| Crystal | System | Theory | Remark | Result |
|---|---|---|---|---|
| reaction Ru(C2H5)Cp(CO)* → Ru(C2H5)(CO)* + (Cp)* on Ru(10-15) | - | r2SCAN+rVV10//rev-vdW-DF2 | the same calculation in rev-vdW-DF2 missed its lab check; the barrier may be too low, as DFT didn't follow the whole path; the barrier may be far too high, as the path may not begin at the reactant's lowest pose | activation barrier relative to the adsorbed reactant 0.53 eV |
| CH2CHO* → CH2CH* + O* on Mo(110) | - | optB88-vdW//rev-vdW-DF2 | the same calculation in rev-vdW-DF2 missed its lab check | activation barrier relative to the adsorbed reactant 0.53 eV |
| decomposition of the MoO adsorbate to Mo and O adatoms on silicon-terminated tetragonal MoSi2(112) | - | rev-vdW-DF2 | this method missed its lab check; the saddle has no imaginary mode on a rigid slab; a much lower path may exist | activation barrier relative to the adsorbed reactant 1.15 eV |
| loss of a C atom from CCC* to the Al/Rh-terminated RhAl(110) surface, leaving C2* + C* | - | rev-vdW-DF2 | this method missed its lab check | activation barrier relative to the adsorbed reactant 1.44 eV |
| the reaction CH2CH* → CH2C* + H* on Si-terminated tetragonal WSi2(112) | - | RPBE//rev-vdW-DF2 | the barrier may be too low, as DFT didn't follow the whole path | activation barrier relative to the adsorbed reactant 1.04 eV |
| the reaction CH3OH* → CH3* + OH* on Al-terminated Al3Ti(110) | - | optB88-vdW//rev-vdW-DF2 | the same calculation in rev-vdW-DF2 missed its lab check | activation barrier relative to the adsorbed reactant 1.08 eV; saddle-point energy with respect to the gaseous reactant 0.37 eV |
| dissociation of adsorbed Cu(CH3N(CH3)CH2CH(CH2)O) into adsorbed Cu and adsorbed CH3N(CH3)CH2CH(CH2)O on Al-terminated θ-CuAl2(001) | - | RPBE//rev-vdW-DF2 | - | activation barrier relative to the adsorbed reactant 0.63 eV |
| reaction Ir(hfac)(CO)* → Ir(hfac)* + CO* on Ir(211) | hfac: hexafluoroacetylacetonate | rev-vdW-DF2 | this method missed its lab check | activation barrier relative to the adsorbed reactant 0.23 eV |
| reaction CO* → C* + O* on Si-terminated Mo3Si(110) | - | RPBE//rev-vdW-DF2 | a much lower path may exist | activation barrier relative to the adsorbed reactant 2.32 eV; saddle-point energy with respect to the gaseous reactant 1.02 eV |
| SiHCH3* → CH3* + SiH* on Si-terminated CoSi2(111) | - | rev-vdW-DF2 | this method missed its lab check | activation barrier relative to the adsorbed reactant 1.34 eV |
| N(CH3)2* + SiI* formation from SiIN(CH3)2* on the (210) plane of TiSi with a terminating Si layer (unit cell edges b < c < a) | - | rev-vdW-DF2 | this method missed its lab check | activation barrier relative to the adsorbed reactant 0.90 eV |
| N(CH3)2 loss from AlH(N(CH3)2)* to give AlH* + N(CH3)2* on tungsten (110) | - | rev-vdW-DF2 | this method missed its lab check | activation barrier relative to the adsorbed reactant 0.65 eV |
| elementary step MoO(NH3)* → Mo(NH2)(OH)* on β-Mo2N(001) with Mo/N termination | - | optB88-vdW//rev-vdW-DF2 | the same calculation in rev-vdW-DF2 missed its lab check | activation barrier relative to the adsorbed reactant 1.27 eV |
| elementary step SiCl2N(C(CH3)(NCH3))(CH3)* → Cl* + SiClN(C(CH3)(NCH3))(CH3)* over Si-terminated RhSi(011) (structure type MnP, b < a < c setting) | - | RPBE//rev-vdW-DF2 | - | activation barrier relative to the adsorbed reactant 0.08 eV |
| surface step cyclo[CH(SiCl3)CHCHCHCH]* → (Cp)* + SiCl3* on the Ru/Si-terminated CsCl-type RuSi(110) surface | - | rev-vdW-DF2 | this method missed its lab check | activation barrier relative to the adsorbed reactant 1.72 eV; saddle-point energy with respect to the gaseous reactant 0.28 eV |
| reaction Ir(Me-amd)(CO)2* → Ir(Me-amd)(CO)* + CO* on Al/Ir-terminated IrAl(110) | Me-amd: N,N'-dimethylacetamidinate | optB88-vdW//rev-vdW-DF2 | the same calculation in rev-vdW-DF2 missed its lab check | activation barrier relative to the adsorbed reactant 0.44 eV; saddle-point energy with respect to the gaseous reactant -2.60 eV |